First-principles data

BEEF-vdW + harmonic transition-state theory on rescaled rev-vdW-DF2 geometries and vibrations run on inward diffusion of O at the Si-terminated NiSi2(111) surface, 2.0 O atoms/nm², from its most stable site on the surface to that up to 2.58 Å deep (remark: not checked against measurements) finished: log10 of the rate constant in s⁻¹ (200 °C) = -7.2, log10 of the rate constant in s⁻¹ (300 °C) = -3.8, log10 of the rate constant in s⁻¹ (400 °C) = -1.3
HSE06 run on greenockite (cadmium monosulfide), Mg at the Cd position (Mg(Cd)) finished: only stable charge = 0.00 e
optB88-vdW//rev-vdW-DF2 run on the reaction NH3* → NH2* + H* on Mo(321) (remark: the same calculation in rev-vdW-DF2 missed its lab check) finished: activation barrier from the adsorbed reactant = 0.68 eV, energy of the transition state relative to the gas-phase reactant = -0.51 eV
HISS run on β-Ga2O3 [C2/m], As on O's site, on the O site with 3 Ga neighbours at a mean 1.91 Å, net spin 1 μB at charge 0 and 0 μB at charge -1 (remark: one charge is never the lowest (negative U); the host also self-traps holes; such values missed their lab check) finished: vertical emission energy if radiative (hole capture at charge -1) = 2.44 eV, vertical photoionization energy (hole release from charge 0) = 4.81 eV